First-principles data

| compound | space group | theory | largest lasting moment of a d shell in the paramagnet [μB] | largest instantaneous moment of a d shell [μB] | mass enhancement of the quasiparticles |
|---|---|---|---|---|---|
| Ti₂WAl | No. 123 | PBEsol+DMFT | 0.076 | 1.612 | 1.093 |